- third transition state in the aqueous cleavage of the Sn-O bond of Sn(CH3)(OH)2-OSn(OH)2CH3 (a cluster model of a tin-oxo resist) by HF2⁻ with NH4⁺, 3 further explicit waters, etchant at 1 mol/L, its parts already together, a path on which the metal first binds the new group; at this point: 2 H transfers: B3LYP-D4/C-PCM Sn-O distance (bond to the leaving group) 2.229 Å, magnitude of the imaginary frequency 192 cm-1
- the fourth transition state in the aqueous cleavage of the Sn-O bond of Sn(OH)3-OSi(OH)3 (a cluster model of a silicate of Sn) by HF2⁻, 3 further explicit waters, etchant at 1 mol/L, a path on which the metal first binds the new group; at this point: Sn-O breaks: B3LYP-D4/C-PCM Sn-O distance (bond to the leaving group) 3.298 Å, magnitude of the imaginary frequency 46 cm-1
- first intermediate in the aqueous cleavage of the Sn-O bond of Sn(CH3)(OH)2-OSn(OH)2CH3 (a cluster model of a tin-oxo resist) by HF2⁻, 3 further explicit waters, etchant at 1 mol/L, a path on which the metal first binds the new group; at this point: with the bond whole and a new group other than water on the metal: B3LYP-D4/C-PCM Sn-O distance (bond to the leaving group) 1.990 Å, Sn-F distance (new bond) 2.093 Å, angle between the new bond and the bond to the leaving group 93 degrees
- gaseous Sn(OMe)2⁻, doublet, anion of: dimethoxotin: ωB97X-D3(BJ) Sn-O distance (center to ligand) 2.072 Å, O-Sn-O angle 94 degrees
- the third intermediate in the aqueous cleavage of the Sn-O bond of Sn(OH)3-OSn(OH)3 (a cluster model of SnO2) by HF2⁻, 1 further explicit water, etchant at 1 mol/L, a path on which the metal first binds the new group; at this point: with the bond whole and a new group other than water on the metal: B3LYP-D4/C-PCM Sn-O distance (bond to the leaving group) 2.113 Å
- second transition state in the aqueous cleavage of the Sn-O bond of Sn(OH)3-OIn(OH)2(H2O) (a cluster model of an oxide of In, Ga, Zn or Sn, such as IGZO or ITO) by HCl, 3 further explicit waters, etchant at 1 mol/L, its parts already together, a path on which the metal first binds the new group; at this point: Sn-O breaks: B3LYP-D4/C-PCM Sn-O distance (bond to the leaving group) 3.382 Å, magnitude of the imaginary frequency 40 cm-1
- gaseous SnOBr⁺, singlet, rearranged, cation of: bromooxotin: ωB97X-D3(BJ) Sn-O distance 1.979 Å, Sn-Br distance 2.693 Å, Br-Sn-O angle 43 degrees
- first transition state in the aqueous cleavage of the Sn-O bond of Sn(OH)3-OSn(OH)3 (a cluster model of SnO2) by acetic acid, 3 further explicit waters, etchant at 1 mol/L, a path on which the metal first binds the new group; at this point: Sn-O forms: B3LYP-D4/C-PCM Sn-O distance (bond to the leaving group) 2.141 Å, magnitude of the imaginary frequency 34 cm-1, Sn-O distance (forming bond) 2.933 Å, angle between the forming bond and the bond to the leaving group 100 degrees
- the second intermediate in the aqueous cleavage of the Sn-O bond of Sn(CH3)(OH)2-OSn(OH)2CH3 (a cluster model of a tin-oxo resist) by HF2⁻ with NH4⁺, 3 further explicit waters, etchant at 1 mol/L, its parts already together, a path on which the metal first binds the new group; at this point: with the bond whole and a new group other than water on the metal: B3LYP-D4/C-PCM Sn-O distance (bond to the leaving group) 2.088 Å
- gaseous Sn(dmamp), name: (1-dimethylamino-2-methyl-2-propoxo)tin: ωB97X-D3(BJ) Sn-O distance 2.032 Å, Sn-N distance 2.413 Å, N-Sn-O angle 78 degrees
- first intermediate in the aqueous cleavage of the Sn-O bond of Sn(OH)3-OGa(OH)2(H2O) (a cluster model of an oxide of In, Ga, Zn or Sn, such as IGZO or ITO) by HCl, 3 further explicit waters, etchant at 1 mol/L, its parts already together, a path on which the metal first binds the new group; at this point: with the bond whole and a new group other than water on the metal: B3LYP-D4/C-PCM Sn-O distance (bond to the leaving group) 2.015 Å, Sn-Cl distance (new bond) 2.453 Å, angle between the new bond and the bond to the leaving group 91 degrees
- gaseous Sn(O)H⁻, singlet, anion of: hydridooxotin: ωB97X-D3(BJ) Sn-O distance 1.875 Å, Sn-H distance 1.862 Å, H-Sn-O angle 102 degrees